Task: estimate the DFT-LDA result for a germanium dopant on an aluminum site in a sheet of MgAl₂Se₄ (1/8 substitution) (remark: doubtful: the moment doesn't fit the electron count, so bands are partly filled on this k-mesh).
Answer: theoretical gap between filled and empty levels 0.000 eV

Task: estimate the rVV10 result for a beryllium dopant on a selenium site (site 2 of 2) in epsilon-indium(II) selenide (1/16 substitution).
Answer: theoretical gap between filled and empty levels 0.000 eV

Q: What does DFT-LDA give for a mercury dopant on an indium site (site 1 of 2) in Cu₂ZnIn₂S₅ [P1] (1/8 substitution)?
A: The theoretical gap between filled and empty levels is 0.000 eV.

Task: estimate the DFT (PBEsol) result for P substituting for Se in Cd3HgS3Se [Amm2] (1 in 4).
Answer: theoretical gap between filled and empty levels 0.000 eV

Q: What does DFT (PBEsol) give for O substituting for F in SrY2F8 [P4/mmm] (1 in 24)?
A: The theoretical gap between filled and empty levels is 1.050 eV.

Task: estimate the DFT (PBEsol) result for Sc substituting for Pb in alpha-PbO2 [Pbcn] (1 in 8).
Answer: theoretical gap between filled and empty levels 0.036 eV

Q: What does vdW-DF2 give for a phosphorus dopant on a selenium site in Hg₂Zn₂SeTe₃ [R3m] (1/4 substitution)?
A: The theoretical gap between filled and empty levels is 0.000 eV.

Task: estimate the HSE06 hybrid DFT result for an antimony dopant on a sulfur site (5-fold site) in BaLaAgS₃ [Cmcm] (1/18 substitution).
Answer: theoretical gap between filled and empty levels 0.000 eV, net spin moment of the cell 1 μB and largest spin moment on one atom 0.339 μB

Task: estimate the r2SCAN+rVV10 result for a lead dopant on an indium site (site 2 of 3) in In₃Ga₄AlN₈ [R3m] (1/9 substitution).
Answer: theoretical gap between filled and empty levels 0.000 eV

Q: What does r2SCAN meta-GGA give for a ruthenium dopant on a silicon site in thortveitite (scandium pyrosilicate) [C2/m] (1/8 substitution)?
A: The theoretical gap between filled and empty levels is 1.388 eV.

Task: estimate the r2SCAN meta-GGA result for a mercury dopant on an indium site in InSbSnS [R3m] (1/8 substitution).
Answer: theoretical gap between filled and empty levels 0.000 eV

Task: estimate the RS-DDH result for O substituting for Cl (3-fold site) in Y2NCl3 [Pbcn] (1 in 12).
Answer: theoretical gap between filled and empty levels 2.568 eV, net spin moment of the cell 1 μB and largest spin moment on one atom 0.556 μB

Task: estimate the HSE06 hybrid DFT result for a ruthenium dopant on a gallium site in α-silver gallate [R3̄m] (1/7 substitution).
Answer: theoretical gap between filled and empty levels 1.469 eV, net spin moment of the cell 1 μB and largest spin moment on one atom 0.887 μB

Q: What does r2SCAN+D3(BJ) give for a tellurium dopant on a bromine site in WCl₃Br [C2/m] (1/6 substitution)?
A: The theoretical gap between filled and empty levels is 0.088 eV.

Q: What does r2SCAN meta-GGA give for a neutral vanadium-site vacancy in a sheet of VSe₂ (vanadium(IV) selenide) (supercell of 36 atoms)?
A: The theoretical gap between filled and empty levels is 0.000 eV.

Q: What does DFT-LDA give for Bi substituting for As in CdAs2 [I4122] (1 in 16)?
A: The theoretical gap between filled and empty levels is 0.084 eV.

Task: estimate the HSEsol result for a neutral hydrogen interstitial in Mo₃VS₆Se₂ [P6̄m2] (supercell of 36 atoms).
Answer: theoretical gap between filled and empty levels 0.000 eV

Q: What does r2SCAN meta-GGA give for Sn substituting for Sb (site 1 of 3) in In3Al2As2Sb3 [R3m] (16.7% Sn)?
A: The theoretical gap between filled and empty levels is 0.000 eV.

Task: estimate the DD-r2SCANH result for a scandium dopant on a titanium site in orthorhombic calcium titanium oxide [Pnma] (1/8 substitution).
Answer: theoretical gap between filled and empty levels 0.000 eV, net spin moment of the cell 1 μB and largest spin moment on one atom 0.102 μB

Q: What does GAM give for a platinum dopant on a palladium site in TiPdSi [Pnma] (1/8 substitution)?
A: The theoretical gap between filled and empty levels is 0.000 eV.

Q: What does DFT (PBEsol) give for a neutral carbon-on-silicon antisite defect (site 2 of 7) in Sn₈Si₇C [Cm] (supercell of 48 atoms)?
A: The theoretical gap between filled and empty levels is 0.000 eV.

Q: What does HSE06 hybrid DFT give for a selenium dopant on an arsenic site (site 2 of 3) in In₆NAs₅ [Cm] (1/15 substitution)?
A: The theoretical gap between filled and empty levels is 0.000 eV.

Q: What does r2SCANh give for a titanium dopant on a magnesium site in wurtzite magnesium telluride (1/24 substitution)?
A: The theoretical gap between filled and empty levels is 2.439 eV, the net spin moment of the cell is 2 μB and the largest spin moment on one atom is 1.633 μB.

Q: What does HSE06 hybrid DFT give for a niobium dopant on a zirconium site (next to 6 S) in a sheet of Hf₃Zr₂S₈Te₂ (1/4 substitution)?
A: The theoretical gap between filled and empty levels is 0.000 eV.

Task: estimate the DD-r2SCANH result for a neutral titanium-on-ruthenium antisite defect in TiRuAl₂ [F4̄3m] (supercell of 32 atoms) (remark: doubtful: the moment doesn't fit the electron count, so bands are partly filled on this k-mesh).
Answer: theoretical gap between filled and empty levels 0.000 eV, net spin moment of the cell 3.5 μB and largest spin moment on one atom 1.207 μB

Task: estimate the HSE06 hybrid DFT result for a neutral indium-site vacancy (site 3 of 4) in In₄GaAl₂As₇ [R3m] (supercell of 42 atoms).
Answer: theoretical gap between filled and empty levels 0.000 eV, net spin moment of the cell 1 μB and largest spin moment on one atom 0.140 μB

Q: What does HISS give for a neutral native tungsten interstitial in VNbW₂O₁₀ [P4mm] (supercell of 28 atoms)?
A: The theoretical gap between filled and empty levels is 1.208 eV, the net spin moment of the cell is 2 μB and the largest spin moment on one atom is 0.780 μB.

Task: estimate the HISS result for a tellurium dopant on a bromine site in PtCl₂Br₂ [P1̄] (1/14 substitution).
Answer: theoretical gap between filled and empty levels 1.735 eV, net spin moment of the cell 1 μB and largest spin moment on one atom 0.586 μB

Task: estimate the DFT-LDA result for P substituting for S (next to 3 Cd and 1 Hg) in Cd3Hg2Zn2S7 [R3m] (14.3% P).
Answer: theoretical gap between filled and empty levels 0.000 eV

Q: What does DFT (PBEsol) give for a tungsten dopant on a magnesium site (6-fold site) in Mg₃Nb₆O₁₁ [P3̄m1] (1/6 substitution) (remark: doubtful: the moment doesn't fit the electron count, so bands are partly filled on this k-mesh)?
A: The theoretical gap between filled and empty levels is 0.000 eV.

Task: estimate the BEEF-vdW result for a copper dopant on a zinc site (6-fold site) in Zn₂VO₄ [Imma] (1/8 substitution).
Answer: theoretical gap between filled and empty levels 0.000 eV

Q: What does GAM give for a mercury dopant on an indium site in double perovskite Ba₂InSbO₆ (1/4 substitution)?
A: The theoretical gap between filled and empty levels is 0.000 eV.